First-principles data

| Compound | System | Theory | Remark | Result |
|---|---|---|---|---|
| amorphous HfO2 with 6.7 OH per nm² | reaction O-H* + HfCp(OMe)3 → O-Hf(OMe)3* + CpH (HfCp(OMe)3 = (cyclopentadienyl)trimethoxohafnium) at a full inhibitor layer of aniline (bound by aniline + OH* → C6H6N* + H2O; 4.2 per nm²), 1.19 nm² cell, gas at 10 Pa | transition-state theory on optB88-vdW//r²SCAN+rVV10 | not checked against measurements; from a constrained structure, not a true saddle; one patch of a glass that a learned potential made; with estimated vibrations | base-10 logarithm of the unimolecular rate constant from the adsorbed state in s⁻¹ at 250 °C -25.5 |
| bare (100) face of TiN | reaction HfCl4 → HfCl3* + Cl* at a full inhibitor layer of ethanol (bound by EtOH → C2H5O* + ½ H2; 6.7 per nm²), surface cell area 1.78 nm², p = 10 Pa | transition-state theory on rev-vdW-DF2//r²SCAN+rVV10 | not checked against measurements; from a constrained structure, not a true saddle; the top is only an upper limit; the top may be a constrained point on the way into the layer; with estimated vibrations | log10 of the net rate per site in s⁻¹ at 150 °C, ignoring competing reactions -15.2; log10 of the net rate per site in s⁻¹ at 250 °C, ignoring competing reactions -12.5 |
| bare W(110) slab | reaction HfCl4 → HfCl3* + Cl* at a full inhibitor layer of 1,2-ethanedithiol (bound by ethanedithiol → C2H5S2* + ½ H2; 3.4 per nm²), less one molecule per cell,, surface cell area 1.48 nm², p = 10 Pa | transition-state theory on rev-vdW-DF2//r²SCAN+rVV10 | not checked against measurements; an unconfirmed saddle; with estimated vibrations | Arrhenius activation energy of the reaction from the adsorbed state at 250 °C 0.40 eV; base-10 logarithm of the unimolecular rate constant from the adsorbed state in s⁻¹ at 250 °C 9.3; log10(k_rev/s⁻¹) at 250 °C 12.6; log10 of forward reaction events per site per second at 250 °C, disregarding the reverse reaction 4.1 |
| silicon (100)-(2×1) surface in which every dimer carries one NH2 group and one hydrogen atom (NH2 always on the same side of the row) | reaction N-H* + Ru(dmbd)(CO)3 → N-Ru(CO)3(dmbd·H)* (Ru(dmbd)(CO)3 = tricarbonyl(2,3-dimethylbutadiene)ruthenium), surface cell area 1.18 nm², p = 10 Pa | transition-state theory on rev-vdW-DF2//r²SCAN+rVV10 | this method missed its lab check on sticking probabilities; a lower path may exist; with estimated vibrations | base-10 logarithm of the unimolecular rate constant from the adsorbed state in s⁻¹ at 250 °C -2.9 |
| bare Mo(110) slab | reaction ZnEt2 → ZnEt* + Et* (ZnEt2 = diethylzinc) at a full inhibitor layer of butanethiol (bound by BuSH → C4H9S* + ½ H2; 5.9 per nm²), less one molecule per cell,, supercell area of 1.54 nm² | r²SCAN+rVV10 | not checked against measurements; the top may be a constrained point on the way into the layer | transition-state energy referenced to the reactants at infinite separation -0.12 eV; TS energy on the inhibited surface relative to that on the uninhibited surface, each at its best site 1.89 eV |
| a-SiO2 (4.1 OH/nm²) | reaction O-[C5H10F3Si]* + MoCl5 → O-MoCl4* + [C5H10F3Si]Cl at a full inhibitor layer of (dimethylamino)dimethyl(3,3,3-trifluoropropyl)silane (bound by SiMe2(C2H4CF3)(NMe2) + H* → SiC5H10F3* + C2H7N; 2.1 per nm²), less one molecule per cell,, supercell area of 1.45 nm² | r²SCAN+rVV10 | one patch of a glass that a learned potential made; the slab has a lower form | QTAIM charge of the reacting O atom at the transition state -1.55 e; QTAIM charge of the reacting Si atom at the transition state 2.93 e; QTAIM charge of the reacting Mo atom at the transition state 2.15 e; QTAIM charge of the reacting Cl atom at the transition state -0.55 e |
| bare Ru(0001) slab | reaction [C4H10Si]* + Ru(tmm)(CO)3 → [C4H10Si]Ru(tmm)(CO)2* + CO (Ru(tmm)(CO)3 = tricarbonyl(trimethylenemethane)ruthenium) at a full inhibitor layer of butylsilane (bound by SiH3(nBu) → SiC4H10* + H2; 6.3 per nm²), less one molecule per cell,, supercell area of 1.57 nm² | rev-vdW-DF2//r²SCAN+rVV10 | not checked against measurements; a structure isn't fully relaxed; from a constrained structure, not a true saddle; the reference layer relaxed to a lower form | transition-state energy referenced to the reactants at infinite separation 6.48 eV; transition-state energy relative to the adsorbed state 6.85 eV |
| bare Cu(111) slab | tricarbonyl(trimethylenemethane)ruthenium adsorbed on a full inhibitor layer of p-toluidine (bound by toluidine → C7H8N* + ½ H2; 4.0 per nm²), supercell area of 1.48 nm² | optB88-vdW//r²SCAN+rVV10 | not checked against measurements | energy change on adsorption of the intact molecule (negative if bound) -0.56 eV |
| (0001) surface of wurtzite CoO bearing 5.7 bridging OH groups per square nanometre, representing cobalt native oxide | reaction C2H5O* → C2H4O + H* at a full inhibitor layer of ethanol (bound by EtOH + OH* → C2H5O* + H2O; 5.7 per nm²), supercell area of 1.40 nm² | transition-state theory on r²SCAN+rVV10 | this method missed its lab check on layers' densities and losses; with estimated vibrations | Arrhenius activation energy for desorption of the gaseous product at 250 °C 0.86 eV; log10 of the prefactor of desorption of the gaseous product in s⁻¹ at 250 °C 16.9; common logarithm of k_des in s⁻¹ for the volatile product at 250 °C 8.6 |